DFT results

## Ca3Ag4Ge4 in Immm
DFT-r2SCAN results
mean atoms-in-molecules (AIM) charge on Ca: 1.40 e
mean atoms-in-molecules (AIM) charge on Ag: -0.36 e
mean atoms-in-molecules (AIM) charge on Ge: -0.69 e

## Ba-Rh-Pd-Bi compound Ba2RhPdBi4 in Amm2, No. 38
r²SCAN+rVV10 results
intensity reflection coefficient at 450 nm: 42 %
intensity reflection coefficient at 550 nm: 44 %
intensity reflection coefficient at 633 nm: 49 %
intensity reflection coefficient at 650 nm: 50 %

## Bi3Ni18AsS16 in I4/mmm
DFT-r2SCAN results
density of states at the Fermi energy: 0.26 per eV per atom

## Zn-Al compound Zn5Al2 in P4/mbm, No. 127
DFT-r2SCAN results
N_3d(E_F) of Zn in states/(eV·Zn atom): 0.011
N_3p(E_F) of Al in states/(eV·Al atom): 0.31